DFT results

formula & case & functional & remark & harmonic wavenumber (intensity-weighted mean) [cm-1] \\
\hline
α-cristobalite SiO2(101) with 4.9 single silanols per nm² & band of the Si-O stretch of OH bonded to Si (mixed with the motion of the slab's own bonds; 3 modes per cell) at the reacting site after the step Y-O-H* + HfCl4 → Y-O-HfCl3* + HCl (earlier: YCp3 binds at O-H and loses Cp as CpH, then H2O replaces the grafted group's Cp with OH, releasing CpH (twice)), 1.6 nm² cell & DFT (PBEsol) & such values missed their lab check in r2SCAN+rVV10; another conformer than in r2SCAN+rVV10; one OH had gained or lost an atom beforehand, which the equation doesn't show; the product may have lower forms & 897 \\